Computed values

Compound  Symmetry  Theory  Result
rhombohedral Ba2NCl  R-3m, No. 166  r2SCAN+rVV10  root-mean-square displacement of barium along the c axis at 298 K 0.101 angstrom; rms displacement of Ba perpendicular to c at 298 K 0.110 angstrom; root-mean-square displacement of nitrogen along the c axis at 298 K 0.147 angstrom; rms displacement of N perpendicular to c at 298 K 0.136 angstrom; root-mean-square displacement of chlorine along the c axis at 298 K 0.112 angstrom; rms displacement of Cl perpendicular to c at 298 K 0.139 angstrom
monoclinic AuSbTe  C2/c, No. 15  r2SCAN+rVV10  RMS atomic displacement (Te, a axis, 298 K) 0.100 angstrom; root-mean-square displacement of tellurium atoms along b at 298 K 0.110 angstrom; root-mean-square displacement of tellurium along the c axis at 298 K 0.095 angstrom